Calculated properties

crystal & symmetry & method & result \\
\hline
tetragonal Ba1 Co1 La1 O4 & I4mm & DFT (r2SCAN) & cell length a 3.781 Å; c 13.91 Å; theoretical density 6.662 g/cm³; ⟨d$_{NN}$⟩ 2.138 Å \\
monoclinic Au4 H4 S3 Se1 & Cm & rVV10 & theoretical density 6.943 g/cm³; ⟨d$_{NN}$⟩ 1.718 Å; cell length a 11.78 Å; lattice parameter b 7.300 Å; c 6.366 Å; ∠(a, c) of the conventional cell 122.3 degrees \\